Simulation summary

* the Wulff shape of monoclinic (P21/c) ZrO2, bare, built from the faces (-101), (-111), (001), (010), (011), (100), (101), (110), (111): r2SCAN+rVV10 (remark: not checked against measurements) area share of the (011) faces 0.0 %, area share of the (110) faces 3 %, area share of the (101) faces 0.0 %
* Wulff shape of monoclinic (P21/c) Hf0.5Zr0.5O2, with water at a chemical potential of -1.0 eV from a free molecule's energy at 0 K, built from the faces (-101), (-111), (001), (010), (011), (100), (101), (110), (111): r2SCAN+rVV10 (remark: not checked against measurements) area share of the (011) faces 14 %, area share of the (110) faces 22 %, area share of the (101) faces 0.0 %